| formula | space group | method | result |
|---|---|---|---|
| monoclinic K3PuO4(OH)2·2H2O | P21/c, no. 14 | r2SCAN+U | μ_Pu 0.98 μB |
| orthorhombic SrNdAgSe2S | Cmcm, no. 63 | r2SCAN+rVV10 shifted to the HSE06 gap | refractive index n along [100] at λ = 589 nm 2.83; refractive index nb at 589 nm 2.79; index of refraction along c at a wavelength of 589 nm 2.73 |
| orthorhombic Rh3PdSb2 | Pmc21, no. 26 | r²SCAN | abs. cross section per particle volume (small sphere in water, 400–700 nm) 15 μm²/μm³; abs. cross section per particle volume (small sphere in water, 700–1350 nm) 4.6 μm²/μm³ |
| monoclinic KLiPuCl5 | C2/c, no. 15 | r2SCAN+rVV10 | energy separation to the next valence band of the same spin 0.00 eV; separation of the valence-band edges of the two spin channels 2.49 eV |